DFT results

formula, system, theory, remark, result
amorphous indium gallium zinc oxide with an atomic ratio of In:Ga:Zn = 1:1:4, "Ga atom (with a share of the trapped electrons; neighbours O at 1.86, 1.88 and 1.93 Å; nearest metal Zn at 2.65 Å; 1.47 Å from the defect) at an O vacancy (charge 0; the missing O was bonded to 1 Ga and 2 Zn; nearest metals Ga at 1.5 Å, Zn at 1.7 Å, Zn at 1.7 Å, Zn at 3.4 Å and Zn at 3.4 Å)", HSE06 ΔSCF on r²SCAN geometries, not checked against measurements; a learned potential made the glass, Ga 2p XPS binding energy shift vs. the mean over Ga atoms in the defect-free film 0.00 eV
amorphous In-Ga mixed oxide with a molar In-to-Ga ratio of 3:1, "Ga atom (neighbours O at 1.79, 1.86 and 1.87 Å; H at 1.61 Å; nearest metal In at 2.99 Å; 1.61 Å from the defect) at an O vacancy holding two H (charge +2; as one H on metal and a hydroxyl; the missing O was bonded to 1 In and 2 Ga; nearest metals In at 1.8 Å, Ga at 1.8 Å, Ga at 2.7 Å, Ga at 2.9 Å and Ga at 3.5 Å)", LAK ΔSCF on r²SCAN geometries, "not checked against measurements; a learned potential made the glass; without the cell's charged background, about 0.2 eV higher per unit of positive charge", Ga 2p XPS binding energy shift vs. the mean over Ga atoms in the defect-free film 0.01 eV
Ga2O3 (amorphous), "Ga atom (with a share of the trapped electrons; neighbours O at 1.95, 1.97 and 1.98 Å; nearest metal Ga at 2.46 Å; 2.45 Å from the defect) at an O vacancy holding one H (charge -1; as H on metal; the missing O was bonded to 3 Ga; nearest metals Ga at 1.7 Å, Ga at 1.8 Å, Ga at 2.5 Å, Ga at 3.0 Å and Ga at 3.7 Å)", HSE06 ΔSCF on r²SCAN geometries, "not checked against measurements; a learned potential made the glass; metals trap two of the electrons, and in HSE06 such forms are almost never as stable as charge +1; without the cell's charged background, about 0.2 eV higher per unit of positive charge", Ga 2p XPS binding energy shift vs. the mean over Ga atoms in the defect-free film -0.07 eV
amorphous indium gallium zinc oxide with an atomic ratio of In:Ga:Zn = 5:1:6, "Ga atom (with a share of the trapped electrons; neighbours O at 1.81 and 1.87 Å; nearest metal In at 2.80 Å; 2.3 Å from the defect) at an O vacancy holding one H (charge -1; as H on metal; the missing O was bonded to 1 In, 1 Ga and 2 Zn; nearest metals Zn at 2.0 Å, In at 2.1 Å, Zn at 2.3 Å, Ga at 2.4 Å and Zn at 2.9 Å)", HSE06 ΔSCF on r²SCAN geometries, "not checked against measurements; a learned potential made the glass; it may ionize in a larger cell; metals trap two of the electrons, and in HSE06 such forms are almost never as stable as charge +1; without the cell's charged background, about 0.2 eV higher per unit of positive charge", Ga 2p XPS binding energy shift vs. the mean over Ga atoms in the defect-free film -0.19 eV
amorphous InGaZnO4 of low density (4.75 g/cm³), "Ga atom (neighbours O at 1.82, 1.86, 1.87 and 1.89 Å; nearest metal In at 2.96 Å; 2.83 Å from the defect) at interstitial H (charge +1; as a hydroxyl; nearest metals In at 2.6 Å, In at 2.6 Å, Ga at 2.8 Å, Zn at 3.4 Å and In at 3.5 Å)", r²SCAN ΔSCF, "not checked against measurements; a learned potential made the glass; without the cell's charged background, about 0.2 eV higher per unit of positive charge", Ga 2p XPS binding energy shift vs. the mean over Ga atoms in the defect-free film 0.19 eV
amorphous In-Ga mixed oxide with a molar In-to-Ga ratio of 1:5, "Ga atom (neighbours O at 1.86, 1.87 and 1.92 Å; H at 1.53 Å; nearest metal Ga at 2.94 Å; 1.53 Å from the defect) at interstitial H (charge -1; as H on metal; nearest metals Ga at 1.5 Å, Ga at 2.5 Å, In at 2.5 Å, Ga at 3.0 Å and Ga at 3.2 Å)", HSE06 ΔSCF on r²SCAN geometries, "not checked against measurements; a learned potential made the glass; usually not the lowest form at this charge; includes a lasting rearrangement of the glass; without the cell's charged background, about 0.2 eV higher per unit of positive charge", Ga 2p XPS binding energy shift vs. the mean over Ga atoms in the defect-free film -0.53 eV
amorphous In-Ga-Zn oxide (In:Ga:Zn = 1:4:1), nearest metal to an H on metal at an O vacancy holding one H (charge +1), LAK ΔSCF on r²SCAN geometries, "not checked against measurements; a learned potential made the glass; without the cell's charged background, about 0.2 eV higher per unit of positive charge", "average Ga 2p binding energy shift for 5 sites occupied by Ga, with respect to the Ga average in the defect-free film 0.07 eV; lowest Ga 2p chemical shift from the mean gallium binding energy in the defect-free film (5 sites where the atom is gallium) -0.34 eV; Ga 2p core-level binding energy shift relative to the Ga average in the defect-free film (maximum over 5 sites where the atom is Ga) 0.67 eV"
amorphous In-Ga-Zn oxide (In:Ga:Zn = 1:2:1), nearest metal to an H on metal at interstitial H (charge -1), r²SCAN ΔSCF, "not checked against measurements; a learned potential made the glass; without the cell's charged background, about 0.2 eV higher per unit of positive charge; most sites include a lasting rearrangement of the glass; most sites probably have a lower form", "average Ga 2p binding energy shift for 5 sites occupied by Ga, with respect to the Ga average in the defect-free film -0.39 eV; lowest Ga 2p chemical shift from the mean gallium binding energy in the defect-free film (5 sites where the atom is gallium) -0.61 eV; Ga 2p core-level binding energy shift relative to the Ga average in the defect-free film (maximum over 5 sites where the atom is Ga) 0.14 eV; average Zn 2p binding energy shift for 8 sites occupied by Zn, with respect to the Zn average in the defect-free film -0.04 eV; lowest Zn 2p chemical shift from the mean zinc binding energy in the defect-free film (8 sites where the atom is zinc) -0.47 eV; Zn 2p core-level binding energy shift relative to the Zn average in the defect-free film (maximum over 8 sites where the atom is Zn) 0.28 eV"